Calculated properties

Crystal & Space group & System & Theory & Remark & Result \\
\hline
FeGe$_2$SeTe$_2$ & P3m1 & - & PBEsol & not the ground state & formation energy per atom 0.03 eV per atom \\
SnZrS$_3$Se & P3m1 & - & LDA (VWN) & - & calculated minimum direct band gap 1.149 eV \\
Al$_2$GaScO$_6$ & R3 & - & PBE & - & a-axis lattice constant 5.001 Å; c 13.67 Å; D$_{calc}$ 4.451 g/cm^3; average nearest-neighbour interatomic distance 1.917 Å \\
Ta$_3$HfSi$_4$ & Pmmm & - & r²SCAN & - & volume 16.0 Å³ per atom \\
ZrCu & R-3m & on the lattice of TiCu & PBE & - & average nearest-neighbour interatomic distance 2.715 Å; average Zr-site bond length (12 nearest neighbors) 2.742 Å \\
Ge$_2$Ga$_2$Te$_5$ & P$\bar{3}$m1 & (0001) in-plane biaxial strain of -1.2% & r2SCAN+rVV10 & - & out-of-plane strain ε$_⊥$ for the (0001) orientation 1.050 % \\
CuGaSTe & R3m & +1% uniaxial strain along [0001] & PBEsol & doubtful & d$_{min}$(S–first shell) 2.219 Å \\
CuCo & R$\bar{3}$m & - & PBE & - & total magnetic moment per atom 0.79 μB per atom \\
Zr$_2$SrBaO$_6$ & P4/mmm & +5.4% [100]/[001] shear strain & PBEsol & - & calculated minimum direct band gap 3.083 eV \\
germanium(II) sulfide (GeS) & - & ultrathin sheet, uniaxial strain of +0.75% parallel to the shortest primitive vector & revPBE+SOC & - & ionization potential 5.02 eV \\
Ca3NiReSe7 & I4mm & - & PET-OMat-S (machine-learned potential) & - & formation energy per atom -0.81 eV per atom \\
Mg2GeSiN4 & Pc & +2.25% uniaxial strain along [100] & PBE0 & - & calculated minimum direct band gap 5.920 eV \\